Calculated properties

Crystal & Space group & System & Theory & Remark & Result \\
\hline
UPdSb2 & P4/nmm & neutral U-on-Pd antisite, 32-atom cell & DFT (PBEsol) & - & density of states within about 0.4 eV of the Fermi energy 1.755 states/eV per atom; spin polarization near E$_F$ -4.14 %; total spin moment per cell 4.384 μB; highest spin magnetic moment among all atomic sites 2.242 μB \\
MnIrPtGa & I$\bar{4}$m2, no. 119 & Au incorporated on the Ir sublattice, substitution level 1/8 & PET-OMat-S (machine-learned potential) & - & substitution energy E$_{sub}$ 0.51 eV \\
CaHf$_3$Pd$_{12}$ & P4/mmm, no. 123 & neutral Hf vacancy (site 2 of 2), periodic cell with 32 atoms & TASK & - & density of states within about 0.4 eV of the Fermi energy 0.476 states/eV per atom \\
Ca$_6$ZnGa(100) surface & I4/mmm, no. 139 & 5.2-Å-thick slab & DFT (r2SCAN) & - & surface formation energy 0.57 J m⁻² \\
Pt2Ni & I4/mmm & (001) surface, 5.5 Å film & DFT (r2SCAN) & - & density of states within about 0.2 eV of the Fermi energy 0.977 states/eV per atom; spin polarization near E$_F$ -61.74 %; highest spin magnetic moment among all atomic sites 1.166 μB; orbital moment of the most magnetic element 0.042 μB \\
CoNi$_6$Cu & P4/mmm, no. 123 & Pd incorporated on the Ni sublattice (next to 4 Co and 8 Ni), substitution level 1/24 & DFT (PBEsol) & - & substitution energy E$_{sub}$ 0.34 eV \\
W$_4$MoO$_{12}$ & I4/mmm, no. 139 & - & hybrid DFT (HSE06) & - & density of states within about 0.4 eV of the Fermi energy 0.237 states/eV per atom; spin polarization near E$_F$ 16.81 %; highest spin magnetic moment among all atomic sites 0.989 μB \\
CaSnSe$_2$ & P4/mmm, no. 123 & - & DFT (r2SCAN) & - & G$_{VRH}$ 30.41 GPa; VRH-averaged elastic modulus E 76.55 GPa; single-crystal elastic constant C11 95.46 GPa; single-crystal elastic constant C12 46.59 GPa; single-crystal elastic constant C13 16.83 GPa; single-crystal elastic constant C33 124.2 GPa \\
Hf2ZrCN2 & C2/m & H substituting for N, 1 in 10 & hybrid DFT (HSE06) & - & density of states within about 0.4 eV of the Fermi energy 0.231 states/eV per atom \\
Ba$_2$MoW$_5$Se$_6$ & Pm, no. 6 & - & DFT (r2SCAN) & doubtful & density of states within about 0.4 eV of the Fermi energy 0.357 states/eV per atom \\
Fe8Si7Ge & R3 & - & hybrid DFT (HSE06) & doubtful & m$_e$* 3.59 m0 \\
NbVGe2Sb2 & P4mm, no. 99 & - & DFT (PBEsol) & - & density of states within about 0.4 eV of the Fermi energy 0.346 states/eV per atom \\